{"formula": "hydroxylated monoclinic ZrO2(-111), with 4.5 bridging OH per nm²", "case": "surface Zr atom (bonded to 7 O and H; 1.7 Å below the adsorbate-free surface's top heavy atom) beside intact adsorbed trisilylamine, coverage 0.75 per nm²", "xc": "r2SCAN+rVV10", "minimum Zr–O bond length [angstrom]": 2.03, "maximum Zr–O bond length [angstrom]": 2.33, "interatomic distance between bonded Zr and H atoms [angstrom]": 2.15}